First-principles data

Compound	System	Theory	Result
aqueous species Ta(C6H5O)(OH)5⁻	octahedral, singlet, ligand bound by 1 phenolic O; ligand, in any protonation state: phenolate	B3LYP-D4/C-PCM with no outer waters	length of the O–H bond to the most positive H atom 0.968 Å; ZPVE 413.5 kJ mol⁻¹; CN of Ta 6
aqueous species Cr(C3H2O4)2(H2O)2⁻	octahedral, quartet, ligand bound by 4 carboxyl O; ligand, in any protonation state: malonate	B3LYP-D4/C-PCM with no outer waters	length of the O–H bond to the most positive H atom 0.972 Å; ZPVE 421.2 kJ mol⁻¹; CN of Cr 6
aqueous species SiO(C6H5O)(OH)2⁻	tetrahedral, singlet, ligand bound by 1 phenolic O; ligand, in any protonation state: phenolate	B3LYP-D4/C-PCM with no outer waters	length of the O–H bond to the most positive H atom 0.968 Å; ZPVE 332.1 kJ mol⁻¹; CN of Si 4
[MoO3(C7H4O3)(H2O)]2- (solvent: water)	distorted octahedral, singlet, ligand bound by 1 carboxyl O and 1 phenolic O; ligand, in any protonation state: salicylate	B3LYP-D4/C-PCM with no outer waters	length of the O–H bond to the most positive H atom 0.970 Å; ZPVE 340.9 kJ mol⁻¹; CN of Mo 6
[In(C4H4O6)(OH)(H2O)4] (solvent: water)	octahedral, singlet, ligand bound by 1 carboxyl O, protonated at alcohol O ×2; ligand, in any protonation state: L-tartrate	B3LYP-D4/C-PCM with no outer waters	length of the O–H bond to the most positive H atom 0.973 Å; ZPVE 535.3 kJ mol⁻¹; CN of In 6
[VOF2(OH)2]2- (solvent: water)	distorted trigonal bipyramidal, doublet	B3LYP-D4/C-PCM with no outer waters	length of the O–H bond to the most positive H atom 0.969 Å; ZPVE 86.3 kJ mol⁻¹; CN of V 5
[In(H2PO4)3(H2O)3] (solvent: water)	octahedral, singlet, ligand bound by 3 phosphoryl O, protonated at phosphoryl O ×6; ligand, in any protonation state: phosphate	B3LYP-D4/C-PCM with no outer waters	length of the O–H bond to the most positive H atom 0.974 Å; ZPVE 503.5 kJ mol⁻¹; CN of In 6
aqueous species Zr(C2O4)2(OH)(H2O)3⁻	dodecahedral, singlet, ligand bound by 4 carboxyl O; ligand, in any protonation state: oxalate	B3LYP-D4/C-PCM with no outer waters	length of the O–H bond to the most positive H atom 0.971 Å; ZPVE 367.0 kJ mol⁻¹; CN of Zr 8